{"formula": "InAs", "sg": "F-43m", "case": "compression ∥ [111], all other σij = 0", "xc": "r²SCAN", "remark": "past the first instability in r2SCAN", "(V − V0)/V0 at 20% strain in compression [%]": -9.9, "(V − V0)/V0 at 22% strain in compression [%]": -10.9, "(V − V0)/V0 at 24% strain in compression [%]": -12.0, "(V − V0)/V0 at 26% strain in compression [%]": -12.7}
{"formula": "Cu", "sg": "Fm-3m", "case": "ordered substitutional alloy with Mn occupying 1/16 of the Cu sites, neutral Cu15Mn cell of space group Im-3m, uniaxial tension along [110], other stress components relaxed", "xc": "r²SCAN", "volume change at 8.1% tensile strain [%]": 1.5, "volume change at 8.8% tensile strain [%]": 1.5, "volume change at 10% tensile strain [%]": 1.4}
{"formula": "AlSb", "sg": "F-43m", "case": "stretched along [111], otherwise unconstrained", "xc": "r²SCAN", "volume change at 1% tensile strain [%]": 0.6, "volume change at 2.5% tensile strain [%]": 1.5, "volume change at 5% tensile strain [%]": 3.1, "volume change at 7.5% tensile strain [%]": 4.9, "volume change at 10% tensile strain [%]": 6.7, "volume change at 12.5% tensile strain [%]": 8.7}
{"formula": "Ru", "sg": "P63/mmc", "case": "ordered alloy with Li on 1 of 16 Ru sites, neutral Ru15Li cell of symmetry P-6m2, in tension along [0001], other stresses relaxed", "xc": "r²SCAN", "remark": "run without spin, though a magnetic state lies lower at the highest stress", "volume change at 15% tensile strain [%]": 8.8, "volume change at 17.5% tensile strain [%]": 10.2, "volume change at 20% tensile strain [%]": 11.6}
{"formula": "TaN", "sg": "P-62m", "case": "ε-phase structure, in shear on (11-20) along [0001], other stresses relaxed", "xc": "r²SCAN", "relative volume change at 19.2% shear strain [%]": 3.1, "relative volume change at 21% shear strain [%]": 3.8}
{"formula": "WS2", "sg": "P63/mmc", "case": "2H phase, stretched in the [2-1-10] direction, transverse and shear stresses relaxed", "xc": "r²SCAN+rVV10", "remark": "the structure may change to another form before the highest stress", "volume change at 20% tensile strain [%]": 5.3, "volume change at 22.5% tensile strain [%]": 5.1, "volume change at 25% tensile strain [%]": 4.5}
{"formula": "TiN", "sg": "Fm-3m", "case": "ordered alloy with Al on 1 of 8 Ti sites, neutral Ti7AlN8 cell of symmetry Fm-3m, in tension along [100], other stresses relaxed", "xc": "r²SCAN", "volume change at 1% tensile strain [%]": 0.6, "volume change at 2.5% tensile strain [%]": 1.6, "volume change at 5% tensile strain [%]": 3.2, "volume change at 7.5% tensile strain [%]": 4.9, "volume change at 10% tensile strain [%]": 6.7, "volume change at 12.5% tensile strain [%]": 8.4}
{"formula": "ZnO", "sg": "P63mc", "case": "wurtzite structure, in tension along [10-11], other stresses relaxed", "xc": "r²SCAN", "volume change at 1% tensile strain [%]": 0.2, "volume change at 2.5% tensile strain [%]": 0.6, "volume change at 5% tensile strain [%]": 1.1, "volume change at 7.5% tensile strain [%]": 1.5, "volume change at 10% tensile strain [%]": 1.9, "volume change at 12.5% tensile strain [%]": 2.3}
{"formula": "CuPd", "sg": "Pm-3m", "case": "stretched along [111], otherwise unconstrained", "xc": "r²SCAN", "remark": "past the first instability in r2SCAN", "volume change at 10% tensile strain [%]": 4.7, "volume change at 12.5% tensile strain [%]": 5.7, "volume change at 15% tensile strain [%]": 6.8, "volume change at 17.5% tensile strain [%]": 7.7, "volume change at 20% tensile strain [%]": 8.7, "volume change at 22.5% tensile strain [%]": 9.6}
{"formula": "NbC", "sg": "Fm-3m", "case": "stretched along [110], otherwise unconstrained", "xc": "r²SCAN", "remark": "past the first instability in r2SCAN", "volume change at 10% tensile strain [%]": 5.2, "volume change at 12.5% tensile strain [%]": 6.6, "volume change at 15% tensile strain [%]": 7.6, "volume change at 17.5% tensile strain [%]": 8.6, "volume change at 20% tensile strain [%]": 9.4, "volume change at 22.5% tensile strain [%]": 10.2}
{"formula": "CdSe", "sg": "P63mc", "case": "wurtzite-type, sheared along [2-1-10] on (0001) with the remaining stresses relaxed to zero", "xc": "r²SCAN", "relative volume change at 21% shear strain [%]": -2.2, "relative volume change at 24.5% shear strain [%]": -3.0, "relative volume change at 28% shear strain [%]": -4.1, "relative volume change at 31.5% shear strain [%]": -5.3}
{"formula": "Co", "sg": "P63/mmc", "case": "isotropic in-plane tensile strain, (10-10) orientation, out-of-plane lattice spacing optimized", "xc": "GGA-PBEsol", "remark": "past the first instability in PBEsol", "volume strain εV at 8% in-plane biaxial strain [%]": 10.0, "volume strain εV at 10% in-plane biaxial strain [%]": 12.2, "volume strain εV at 11.4% in-plane biaxial strain [%]": 13.5, "volume strain εV at 12% in-plane biaxial strain [%]": 14.0, "volume strain εV at 13% in-plane biaxial strain [%]": 14.7, "volume strain εV at 14% in-plane biaxial strain [%]": 15.9}
{"formula": "Ag3Sn", "sg": "Pmmn", "case": "D0a, b < c < a, (010)[001] shear, other stress components relaxed", "xc": "r²SCAN", "relative volume change at 1.4% shear strain [%]": 0.0, "relative volume change at 3.5% shear strain [%]": 0.1, "relative volume change at 7% shear strain [%]": 0.2, "relative volume change at 8.8% shear strain [%]": 0.3, "relative volume change at 9.6% shear strain [%]": 0.4, "relative volume change at 10.5% shear strain [%]": 0.5}
{"formula": "ZnSe", "sg": "F-43m", "case": "in shear on (111) along [11-2], other stresses relaxed", "xc": "r²SCAN", "relative volume change at 1.4% shear strain [%]": 0.0, "relative volume change at 3.5% shear strain [%]": 0.0, "relative volume change at 7% shear strain [%]": -0.1, "relative volume change at 10.5% shear strain [%]": -0.3, "relative volume change at 14% shear strain [%]": -0.5, "relative volume change at 17.5% shear strain [%]": -0.9}
{"formula": "W", "sg": "Im-3m", "case": "ordered alloy with Rh on 1 of 16 W sites, neutral W15Rh cell of symmetry Pm-3m, in tension along [100], other stresses relaxed", "xc": "r²SCAN", "volume change at 1% tensile strain [%]": 0.4, "volume change at 2.5% tensile strain [%]": 1.0, "volume change at 5% tensile strain [%]": 2.0, "volume change at 7.5% tensile strain [%]": 2.8, "volume change at 10% tensile strain [%]": 3.5, "volume change at 12.5% tensile strain [%]": 3.9}
{"formula": "BeSe", "sg": "F-43m", "case": "stretched along [100], otherwise unconstrained", "xc": "r²SCAN", "remark": "past the first instability in r2SCAN", "volume change at 45% tensile strain [%]": 35.6, "volume change at 47.5% tensile strain [%]": 38.3, "volume change at 50% tensile strain [%]": 41.0, "volume change at 52.5% tensile strain [%]": 43.7, "volume change at 55% tensile strain [%]": 46.2, "volume change at 57.5% tensile strain [%]": 48.6}
{"formula": "Ge", "sg": "Fd-3m", "case": "ordered substitutional alloy with Se occupying 1/16 of the Ge sites, Ge15Se (F-43m), uncharged cell, stretched in the [111] direction with all other strains free to relax", "xc": "r²SCAN", "volume change at 15% tensile strain [%]": 9.7, "volume change at 16.2% tensile strain [%]": 10.7, "volume change at 17.5% tensile strain [%]": 11.7, "volume change at 20% tensile strain [%]": 13.8, "volume change at 22.5% tensile strain [%]": 16.1}
{"formula": "BAs", "sg": "F-43m", "case": "isotropic in-plane tensile strain, (111) orientation, out-of-plane lattice spacing optimized", "xc": "r²SCAN", "volume strain εV at 24% in-plane biaxial strain [%]": 48.2}
{"formula": "InP", "sg": "F-43m", "case": "ordered alloy with Si on 1 of 8 P sites, neutral In8P7Si cell of symmetry F-43m, in shear on (111) along [11-2], other stresses relaxed", "xc": "r²SCAN", "relative volume change at 42% shear strain [%]": -6.2}
{"formula": "VAl3", "sg": "I4/mmm", "case": "D0₂₂-type, tensile strain along [110] with all other stress components relaxed", "xc": "r²SCAN", "volume change at 1% tensile strain [%]": 0.8, "volume change at 2.5% tensile strain [%]": 1.9, "volume change at 5% tensile strain [%]": 3.8, "volume change at 7.5% tensile strain [%]": 5.7, "volume change at 10% tensile strain [%]": 7.5, "volume change at 12.5% tensile strain [%]": 9.3}
{"formula": "CoAl", "sg": "Pm-3m", "case": "stretched along [111] with all other stress components relaxed to a constant 2 GPa hydrostatic tension, stress and strain in excess of their hydrostatic values", "xc": "r²SCAN", "remark": "run without spin, though a magnetic state lies lower at the highest stress", "volume change at 30% tensile strain [%]": 16.9, "volume change at 32.5% tensile strain [%]": 18.1}
{"formula": "SnO2", "sg": "P42/mnm", "case": "rutile type, shear system (010)[001], other stress components held at zero", "xc": "r²SCAN", "relative volume change at 1.4% shear strain [%]": 0.0, "relative volume change at 3.5% shear strain [%]": 0.0, "relative volume change at 7% shear strain [%]": 0.2, "relative volume change at 10.5% shear strain [%]": 0.3, "relative volume change at 14% shear strain [%]": 0.5, "relative volume change at 17.5% shear strain [%]": 0.6}
{"formula": "Y2O3", "sg": "Ia-3", "case": "bixbyite-type, (011)[100] shear, remaining stresses relaxed", "xc": "r²SCAN", "relative volume change at 1.4% shear strain [%]": 0.0, "relative volume change at 3.5% shear strain [%]": 0.0, "relative volume change at 7% shear strain [%]": 0.0, "relative volume change at 10.5% shear strain [%]": 0.0, "relative volume change at 14% shear strain [%]": 0.0, "relative volume change at 17.5% shear strain [%]": -0.1}
{"formula": "SiO2", "sg": "P41212", "case": "α-cristobalite, uniaxial tension along [100], other stresses relaxed", "xc": "r²SCAN", "volume change at 32.5% tensile strain [%]": 13.0, "volume change at 35% tensile strain [%]": 13.3, "volume change at 36.7% tensile strain [%]": 13.6, "volume change at 37.1% tensile strain [%]": 14.0, "volume change at 37.5% tensile strain [%]": 14.0, "volume change at 38.1% tensile strain [%]": 14.4}
{"formula": "HfS2", "sg": "P-3m1", "case": "1T polytype, shear on the (0001) plane along [1-100], all other stress components relaxed", "xc": "r²SCAN+rVV10", "remark": "the indices depend on the axes' setting, which may be turned 180° about c from the usual one", "relative volume change at 1.4% shear strain [%]": 0.0, "relative volume change at 3.5% shear strain [%]": 0.2, "relative volume change at 5.2% shear strain [%]": 0.5, "relative volume change at 6.1% shear strain [%]": 0.6, "relative volume change at 7% shear strain [%]": 0.8, "relative volume change at 8.7% shear strain [%]": 1.1}
{"formula": "CoSi2", "sg": "Fm-3m", "case": "fluorite structure, (110)[001] shear, other stress components relaxed", "xc": "r²SCAN", "remark": "the structure may change to another form before the highest stress; past the first instability in r2SCAN", "relative volume change at 28% shear strain [%]": 1.0, "relative volume change at 31.5% shear strain [%]": 0.9, "relative volume change at 35% shear strain [%]": 0.7, "relative volume change at 38.5% shear strain [%]": 0.1, "relative volume change at 42% shear strain [%]": -5.9}
{"formula": "Mo", "sg": "Im-3m", "case": "ordered substitutional alloy with Sn occupying 1/16 of the Mo sites, neutral Mo15Sn supercell, space group Pm-3m, uniaxial tension along [100], transverse stresses relaxed", "xc": "r²SCAN", "volume change at 1% tensile strain [%]": 0.4, "volume change at 2.5% tensile strain [%]": 1.1, "volume change at 5% tensile strain [%]": 2.1, "volume change at 7.5% tensile strain [%]": 3.1, "volume change at 10% tensile strain [%]": 3.8, "volume change at 12.5% tensile strain [%]": 4.4}
{"formula": "RuSi", "sg": "Pm-3m", "case": "sheared along [-1-11] on (112), cell otherwise free to relax", "xc": "r²SCAN", "remark": "past the first instability in r2SCAN", "relative volume change at 17.5% shear strain [%]": 1.8, "relative volume change at 21% shear strain [%]": 2.3, "relative volume change at 24.5% shear strain [%]": 2.7, "relative volume change at 28% shear strain [%]": 3.1}
{"formula": "Au", "sg": "Fm-3m", "case": "sheared along [1-10] on (111), cell otherwise free to relax", "xc": "r²SCAN", "relative volume change at 1.4% shear strain [%]": 0.0, "relative volume change at 3.5% shear strain [%]": 0.0, "relative volume change at 5.2% shear strain [%]": 0.1, "relative volume change at 6.1% shear strain [%]": 0.1, "relative volume change at 7% shear strain [%]": 0.1, "relative volume change at 8.3% shear strain [%]": 0.2}
{"formula": "RhSi", "sg": "P213", "case": "B20 structure, shear on the (001) plane in the [100] direction, all other stress components relaxed to zero", "xc": "r²SCAN", "relative volume change at 1.4% shear strain [%]": 0.0, "relative volume change at 3.5% shear strain [%]": 0.1, "relative volume change at 7% shear strain [%]": 0.2, "relative volume change at 10.5% shear strain [%]": 0.5, "relative volume change at 14% shear strain [%]": 0.9, "relative volume change at 15.8% shear strain [%]": 1.2}
{"formula": "ZrC", "sg": "Fm-3m", "case": "sheared along [11-2] on (111), cell otherwise free to relax", "xc": "r²SCAN", "remark": "past the first instability in r2SCAN", "relative volume change at 38.5% shear strain [%]": 11.8, "relative volume change at 42% shear strain [%]": 13.8, "relative volume change at 45.5% shear strain [%]": 15.9, "relative volume change at 49% shear strain [%]": 18.1, "relative volume change at 52.5% shear strain [%]": 20.1}
{"formula": "HfSi2", "sg": "Cmcm", "case": "C49 structure, axes c < a < b, in shear on (010) along [100], other stresses relaxed", "xc": "r²SCAN", "relative volume change at 21% shear strain [%]": 5.2, "relative volume change at 22.8% shear strain [%]": 5.9}